Computed values

ZnNaHSe (R-3m, #166) / r²SCAN / rms displacement at 298 K (Se, c): 0.140 Å / rms displacement at 298 K (Se, perpendicular to c): 0.098 Å
HfTaO3N (P21) / r²SCAN / rms displacement at 298 K (O, a): 0.067 Å / rms displacement at 298 K (O, b): 0.071 Å / rms displacement at 298 K (O, c): 0.069 Å / rms displacement at 298 K (N, a): 0.063 Å / rms displacement at 298 K (N, b): 0.060 Å / rms displacement at 298 K (N, c): 0.060 Å
FeLi3Na2O4 (Pnnm, #58) / r²SCAN+U / rms displacement at 298 K (Fe, a): 0.072 Å / rms displacement at 298 K (Fe, b): 0.075 Å / rms displacement at 298 K (Fe, c): 0.070 Å / rms displacement at 298 K (O, a): 0.084 Å / rms displacement at 298 K (O, b): 0.099 Å / rms displacement at 298 K (O, c): 0.092 Å
low-temperature chromium triiodide / r²SCAN+U+rVV10 / rms displacement at 298 K (Cr, c): 0.127 Å / rms displacement at 298 K (Cr, perpendicular to c): 0.106 Å / rms displacement at 298 K (I, c): 0.138 Å / rms displacement at 298 K (I, perpendicular to c): 0.125 Å
VZrP (Pnma, #62) / r²SCAN / rms displacement at 298 K (P, a): 0.060 Å / rms displacement at 298 K (P, b): 0.057 Å / rms displacement at 298 K (P, c): 0.065 Å
MnAlGe (manganese aluminum germanide) (Pnma, #62) / r²SCAN / rms displacement at 298 K (Ge, a): 0.085 Å / rms displacement at 298 K (Ge, b): 0.081 Å / rms displacement at 298 K (Ge, c): 0.084 Å
ThLi2P2 (P-3m1, #164) / r²SCAN / rms displacement at 298 K (Li, c): 0.113 Å / rms displacement at 298 K (Li, perpendicular to c): 0.127 Å / rms displacement at 298 K (Th, c): 0.083 Å / rms displacement at 298 K (Th, perpendicular to c): 0.069 Å / rms displacement at 298 K (P, c): 0.083 Å / rms displacement at 298 K (P, perpendicular to c): 0.082 Å
ussingite (Na2AlSi3O9H) / r²SCAN / rms displacement at 298 K (H, a): 0.133 Å / rms displacement at 298 K (H, b): 0.152 Å / rms displacement at 298 K (H, c): 0.145 Å / rms displacement at 298 K (Si, a): 0.077 Å / rms displacement at 298 K (Si, b): 0.078 Å / rms displacement at 298 K (Si, c): 0.076 Å
ordered GeSe0.5S0.5 (P21/m, #11) / r²SCAN+rVV10 / rms displacement at 298 K (Ge, a): 0.129 Å / rms displacement at 298 K (Ge, b): 0.108 Å / rms displacement at 298 K (Ge, c): 0.123 Å / rms displacement at 298 K (Se, a): 0.121 Å / rms displacement at 298 K (Se, b): 0.098 Å / rms displacement at 298 K (Se, c): 0.120 Å
B8O (Pm, #6) / r²SCAN / rms displacement at 298 K (B, a): 0.056 Å / rms displacement at 298 K (B, b): 0.056 Å / rms displacement at 298 K (B, c): 0.056 Å / rms displacement at 298 K (O, a): 0.062 Å / rms displacement at 298 K (O, b): 0.047 Å / rms displacement at 298 K (O, c): 0.055 Å
RhSi2O13P3 (P321, #150) / r²SCAN / rms displacement at 298 K (Rh, c): 0.073 Å / rms displacement at 298 K (Rh, perpendicular to c): 0.071 Å / rms displacement at 298 K (Si, c): 0.073 Å / rms displacement at 298 K (Si, perpendicular to c): 0.075 Å / rms displacement at 298 K (P, c): 0.081 Å / rms displacement at 298 K (P, perpendicular to c): 0.074 Å
Mg3CdTe4 (P-4m2) / r²SCAN+rVV10 / rms displacement at 298 K (Mg, c): 0.142 Å / rms displacement at 298 K (Mg, perpendicular to c): 0.141 Å / rms displacement at 298 K (Cd, c): 0.154 Å / rms displacement at 298 K (Cd, perpendicular to c): 0.150 Å / rms displacement at 298 K (Te, c): 0.131 Å / rms displacement at 298 K (Te, perpendicular to c): 0.129 Å
ordered W0.5Mo0.5F3 (R-3, #148) / r²SCAN+U / rms displacement at 298 K (W, c): 0.078 Å / rms displacement at 298 K (W, perpendicular to c): 0.087 Å / rms displacement at 298 K (Mo, c): 0.079 Å / rms displacement at 298 K (Mo, perpendicular to c): 0.088 Å / rms displacement at 298 K (F, c): 0.131 Å / rms displacement at 298 K (F, perpendicular to c): 0.123 Å
Rb3BS3 (P21/c) / r²SCAN+rVV10 / rms displacement at 298 K (S, a): 0.165 Å / rms displacement at 298 K (S, b): 0.160 Å / rms displacement at 298 K (S, c): 0.144 Å
PbNiY (Pnma, #62) / r²SCAN / rms displacement at 298 K (Y, a): 0.085 Å / rms displacement at 298 K (Y, b): 0.100 Å / rms displacement at 298 K (Y, c): 0.096 Å / rms displacement at 298 K (Ni, a): 0.124 Å / rms displacement at 298 K (Ni, b): 0.095 Å / rms displacement at 298 K (Ni, c): 0.096 Å
SnPt2S6 (C2/m, #12) / r²SCAN+rVV10 / rms displacement at 298 K (Pt, a): 0.085 Å / rms displacement at 298 K (Pt, b): 0.059 Å / rms displacement at 298 K (Pt, c): 0.073 Å / rms displacement at 298 K (Sn, a): 0.117 Å / rms displacement at 298 K (Sn, b): 0.071 Å / rms displacement at 298 K (Sn, c): 0.088 Å